Simulation summary

CuBa2O3 (space group Immm, orthorhombic) by r²SCAN+rVV10 => maximum local moment m_max 0.41 μ_B, saturation magnetisation μ_0M_s 0.00 T, energy of the lowest non-ferromagnetic order relative to the ferromagnetic state -51 meV per magnetic atom
W2Ba3O9 (space group R-3c, rhombohedral) by r²SCANh => calculated minimum direct band gap 4.89 eV, calculated SOC-corrected band gap 4.78 eV, ρ 7.39 g/cm3, energy relative to competing phases -1 meV atom⁻¹
Sc2ZnO4 spinel(100) surface by r²SCAN+rVV10 => IP 5.73 eV
Bi4La5Se(103) surface (space group Immm, orthorhombic) by GGA-PBEsol => surface energy σ 0.69 J/m²
TiZrPb2O6 (space group P4mm, tetragonal) by DD-r²SCANH with spin-orbit coupling => offset of the lowest direct gap above the band gap computed with DD-r²SCANH 0.47 eV
AsPO5 (space group P212121, orthorhombic) by r²SCAN+rVV10 => ρ 3.96 g/cm3, energy relative to competing phases -85 meV atom⁻¹, cohesive energy per atom 4.78 eV per atom
Pt2Si (space group I4/mmm), wavelength: 633, thickness: 10 by PBEsol, for the best-conducting or the mean polarisation (remark: above a zero of ε1 at 3.43 eV that is too damped to count) => lowest plasmon excitation energy (polarization-averaged or polarized along the best-conducting direction) 21.50 eV
Ni3Sc4Li (space group I4/mmm, tetragonal) by r²SCAN => E_f -0.32 eV per atom
MnSr2S3 (space group Pnma, orthorhombic) by r²SCAN+rVV10 => net magnetic moment μ 0.00 μ_B/atom
HfB2O5 (space group P21/c, monoclinic) by r²SCANh => static dielectric constant ε_0 10.6
PdGe2 (space group Pnnm) by r²SCAN+rVV10 => ρ 8.02 g/cm3, energy relative to competing phases 97 meV atom⁻¹, cohesive energy per atom 4.38 eV per atom, DOS at the Fermi level 0.34 per eV per atom
NbICl3 (space group Immm, orthorhombic) by a photodiode's simulation (drift-diffusion, with HSE06's gap and AMSET on r²SCAN's bands) => photodiode 3 dB bandwidth 0.10 GHz, product of 3 dB bandwidth and QE 0.10 GHz, saturation photocurrent density 3.4 A/cm², photodiode quantum efficiency (QE) at 355 nm 100 %